DFT results

AlBiS2 (space group C2/m) / LDA (remark: doubtful) / density of states within about 0.4 eV of the Fermi level 0.129 states/eV per atom
monoclinic lithium yttrium double tungstate (space group P2/c, no. 13), Cu substitutional on Li, 1 of 4 replaced / DSH / calculated widest gap near the Fermi level 4.134 eV / calculated gap between filled and empty levels 4.134 eV
tetragonal Sr-Ir-In compound SrIr2In2(100) (space group I4/mmm, no. 139), 6.7 Å thick film / PBEsol / density of states within about 0.2 eV of the Fermi level 0.449 states/eV per atom
orthorhombic Ti-Cu compound Ti5Cu(100) (space group Cmmm, no. 65), 8.0 Å thick film / HSE06 / calculated band gap 0.00 eV
tetragonal barium aluminum sulfide (space group I422, no. 97) / PBEsol (remark: doubtful) / hole mass (harmonic mean over directions) 1.135 m_e
tetragonal Nb-Mo-Cr compound Nb6MoCr(100) (space group I4/mmm, no. 139), 11.3 Å thick film / LDA / work function 4.32 eV
LaYMg5Cd (space group P4/mmm) / GAM / volume 25.1 Å³/atom
tetragonal Ta-W-Mo compound TaW3Mo2 (space group P4/mmm, no. 123), Fe substitutional on W (next to 4 Mo and 4 W), 1 of 12 replaced / PBEsol / density of states within about 0.4 eV of the Fermi level 0.541 states/eV per atom / spin polarisation near the Fermi level 10.53 % / net spin moment of the cell 1.984 μB / largest spin moment on one atom 2.055 μB
orthorhombic HfSbTe(100) (space group Immm, no. 71), 3.8 Å thick film / HSE06 / electron affinity 3.87 eV
tetragonal Ti-Bi compound Ti7Bi (space group I4/mmm, no. 139), neutral Ti-on-Bi antisite, bismuth-rich, 32 atoms/cell / OFR2 (remark: doubtful: it includes the strain energy of another functional's geometry) / formation energy 0.96 eV
cubic Mg-Zr-Rh-In compound MgZrRhIn(110) (space group F-43m, no. 216), 7.0 Å thick film / r2SCAN / work function 3.87 eV
orthorhombic Rb4Au2SbBi (space group Amm2, no. 38), Cd substitutional on Au, 1 of 8 replaced / HSE06 / calculated widest gap near the Fermi level 1.193 eV / calculated gap between filled and empty levels 0.000 eV
tetragonal Mn-Ni compound MnNi3(100) (space group I4/mmm, no. 139), 5.2 Å thick film / PET-OMat-S (machine-learned potential) (remark: not the ground state) / surface energy 2.29 J/m2
L12 NbRu3 (space group Pm-3m, no. 221) / r2SCAN / volume 14.5 Å³/atom
tetragonal YNiSiN(100) (space group P4/nmm, no. 129), 7.2 Å thick film / mBEEF / density of states within about 0.2 eV of the Fermi level 0.534 states/eV per atom
orthorhombic thallium indium iodide TlIn4I5(100) (space group Immm, no. 71), 9.6 Å thick film / HSE03 / calculated band gap 2.53 eV
tetragonal lanthanum rhodium gallium germanide LaRh2GaGe (space group I4mm, no. 107), neutral Ga-on-Ge antisite, 25-atom host supercell, chemical potentials taken from the elemental phases / PET-OMat-S (machine-learned potential) / formation energy 0.26 eV
ScIn (space group P4/mmm) / r2SCAN+rVV10 / density of states within about 0.4 eV of the Fermi level 0.788 states/eV per atom
MgMo2Ni3 (space group P4/mmm) / PBEsol / volume 12.9 Å³/atom
InAlGa6Sb8 (space group Pm), middle pair / TPSSh (remark: doubtful: it includes the strain energy of another functional's geometry) / interaction energy of the pair (negative for attraction) 0.004 eV
rhombohedral Au-Cu-Sn compound AuCu2Sn4(0001) (space group R-3m, no. 166), 8.9 Å thick film / r2SCAN+D3(BJ) / work function 4.46 eV
Ba3LaTi4O12 (space group P4/mmm), neutral Ba vacancy (site 2 of 3), 40-atom cell / PBEsol / density of states within about 0.4 eV of the Fermi level 0.000 states/eV per atom
orthorhombic magnesium cadmium sulfide MgCd2S3(010) (space group Cmc21, no. 36), 7.1 Å thick film / PBEsol / ionization potential 6.18 eV
triclinic Zr4CN3 (space group P-1, no. 2), P substitutional on C, 1 of 4 replaced / HSE06 (remark: doubtful: it includes the strain energy of another functional's geometry) / substitution energy 1.35 eV
rhombohedral zirconium tungsten titanium carbide ZrWTi3C5 (space group R3m, no. 160) / HSE06 / density of states within about 0.4 eV of the Fermi level 0.184 states/eV per atom
orthorhombic Hf-Ta-Ru compound Hf5TaRu6 (space group Immm, no. 71), neutral Ru-on-Hf antisite (site 2 of 3), 24-atom supercell / HSE12s / density of states within about 0.4 eV of the Fermi level 0.343 states/eV per atom
tetragonal lanthanum titanium germanide LaTiGe(100) (space group P4/nmm, no. 129), 8.2 Å thick film / HSE06 / density of states within about 0.2 eV of the Fermi level 0.294 states/eV per atom / spin polarisation near the Fermi level -4.34 % / largest spin moment on one atom 0.946 μB
Co4Pt3 (space group I4/mmm) / EAM (force field) (remark: without LO-TO splitting) / highest zone-center phonon 277 cm-1
tetragonal scandium indium aluminum nitride Sc2InAlN4 (space group P4mm, no. 99) / HSE06 / volume 11.0 Å³/atom
orthorhombic titanium aluminum carbide Ti3AlC (space group Cmcm, no. 63), neutral Al-site vacancy, 30-atom supercell / r2SCAN / density of states within about 0.4 eV of the Fermi level 0.692 states/eV per atom
rhombohedral Nb3MoS7Se (space group R3m, no. 160), neutral native Se interstitial, 36-atom host supercell, chemical potentials taken from the elemental phases / rVV10 (remark: doubtful: the cells may differ in a second way, such as a distortion that only some of them made, so their differences needn't come from the stated change) / formation energy 2.16 eV
tetragonal cesium copper cobalt sulfide CsCuCoS2 (space group I-4m2, no. 119) / r2SCAN / density of states within about 0.2 eV of the Fermi level 0.625 states/eV per atom / spin polarisation near the Fermi level -99.69 % / largest spin moment on one atom 2.219 μB